First-principles data

MACE-MPA-0 (machine-learned potential) run on CaPbTi2O6 (P4mm), at 10 GPa finished: volume = 11.6 Å^3/atom